DFT-PBE predicts that the trigonal Al2GaLi3O6(10-10) surface (P31m, no. 157) (13.9 Å thick film) has a mean nearest-neighbour distance of 1.786 Å, a vertical distance between the film's topmost and bottommost nuclei of 12.91 Å and a minimum interatomic distance of 1.666 Å.

PBE+D3(BJ) predicts that a free-standing 2D crystal of rhombohedral AsBrMo (R3m, no. 160) (4L) has a mean nearest-neighbour distance of 2.572 Å, an out-of-plane distance between the outermost atoms of 23.09 Å and an avg. interlayer spacing of 6.519 Å.

DFT-PBE gives the (100) surface of GeSi2N4 (P21/m) (13.5 Å film) a mean nearest-neighbour distance of 1.748 Å, a vertical distance between the film's topmost and bottommost nuclei of 13.06 Å and a minimum interatomic distance of 1.653 Å.

DFT-PBE predicts that the (010) surface of GaAl2P3 (Imm2) (5.8 Å film) has a mean nearest-neighbour distance of 2.356 Å, a vertical distance between the film's topmost and bottommost nuclei of 4.300 Å and a minimum interatomic distance of 2.336 Å.

DFT-PBE gives the (100) surface of HfNi2Si2 (I4/mmm) (7.5 Å film) a mean nearest-neighbour distance of 2.360 Å, a vertical distance between the film's topmost and bottommost nuclei of 6.075 Å and a minimum interatomic distance of 2.233 Å.

DFT-PBEsol gives the (010) surface of NaHfGa8 (C2/m) (4.5 Å film) a mean nearest-neighbour distance of 2.750 Å, a vertical distance between the film's topmost and bottommost nuclei of 3.816 Å and a minimum interatomic distance of 2.658 Å.

DFT-PBE gives the (001) surface of β-FeB (Pnma) (4.0 Å film) a mean nearest-neighbour distance of 1.872 Å, a vertical distance between the film's topmost and bottommost nuclei of 2.857 Å and a minimum interatomic distance of 1.674 Å.

DFT-PBEsol predicts that the (10-10) surface of NiAl (R-3m) (4.7 Å film) has a mean nearest-neighbour distance of 2.381 Å, a vertical distance between the film's topmost and bottommost nuclei of 3.960 Å and a minimum interatomic distance of 2.353 Å.

DFT-PBEsol predicts that the (100) surface of SrPtGe3 (I4mm) (4.5 Å film) has a mean nearest-neighbour distance of 2.647 Å, a vertical distance between the film's topmost and bottommost nuclei of 3.036 Å and a minimum interatomic distance of 2.481 Å.

DFT-r2SCAN gives the (11-20) surface of LuThAl6 (P-6m2) (6.3 Å film) a mean nearest-neighbour distance of 2.803 Å, a vertical distance between the film's topmost and bottommost nuclei of 5.968 Å and a minimum interatomic distance of 2.714 Å.

DFT-r2SCAN predicts that the zinc blende InN(110) surface (5.4 Å thick film) has a mean nearest-neighbour distance of 2.092 Å, a vertical distance between the film's topmost and bottommost nuclei of 3.627 Å and a minimum interatomic distance of 2.063 Å.

DFT-PBEsol predicts that the (100) surface of HfTiGe2Si2 (C2) (6.5 Å film) has a mean nearest-neighbour distance of 2.607 Å, a vertical distance between the film's topmost and bottommost nuclei of 4.537 Å and a minimum interatomic distance of 2.510 Å.

DFT-PBEsol gives the rhombohedral ordered Cd0.2Zn0.8S(11-20) surface (R3m, no. 160) (5.8 Å thick film) a mean nearest-neighbour distance of 2.289 Å, a vertical distance between the film's topmost and bottommost nuclei of 4.445 Å and a minimum interatomic distance of 2.241 Å.

DFT-PBE gives the (11-20) surface of InGa2PAs2 (P3m1) (4.1 Å film) a mean nearest-neighbour distance of 2.418 Å, a vertical distance between the film's topmost and bottommost nuclei of 2.935 Å and a minimum interatomic distance of 2.311 Å.

DFT-PBE predicts that the monoclinic AlGe2SnY2(100) surface (C2/m, no. 12) (20.8 Å thick film) has a mean nearest-neighbour distance of 2.862 Å, a vertical distance between the film's topmost and bottommost nuclei of 18.86 Å and a minimum interatomic distance of 2.760 Å.

DFT-PBEsol gives the tetragonal GeMoSi(100) surface (I4mm, no. 107) (8.1 Å thick film) a mean nearest-neighbour distance of 2.580 Å, a vertical distance between the film's topmost and bottommost nuclei of 6.599 Å and a minimum interatomic distance of 2.520 Å.